When the Ta_Ru + C_i defect complex in ruthenium (Ru) in P6₃/mmc (cell with 96 lattice sites, defect–defect distance 3.60 Å, 2 bridging host atoms, C 6-fold coordinated to Ru) is calculated with PBEsol on rescaled r2SCAN geometries (remark: not checked against measurements), the binding energy Eb (positive values indicate an attractive interaction) is 0.092 eV.